Q: What does r2SCAN give for tetragonal Cu₃Sb (No. 139) (on the lattice of Ni3Sb)?
A: The mean distance to the nearest neighbour is 2.595 Å and the mean distance from the Cu site to its 12 nearest neighbours is 2.610 Å.

Task: estimate the r2SCAN result for cubic Au₇Rh (No. 225) (on the lattice of Ir7Rh).
Answer: mean distance to the nearest neighbour 2.714 Å and mean distance from the Au site to its 12 nearest neighbours 2.714 Å

Q: What does HSE06 give for tetragonal CaNbNO₂ (No. 108) (on the lattice of SrNbNO2)?
A: The mean distance to the nearest neighbour is 2.014 Å and the mean distance from the Ca site to its 8 nearest neighbours is 2.730 Å.

Task: estimate the r2SCAN result for tetragonal Ag₄CuGaAs (No. 123) (on the lattice of Pd4CuGaAs).
Answer: mean distance to the nearest neighbour 2.580 Å and mean distance from the Ag site to its 11 nearest neighbours 2.737 Å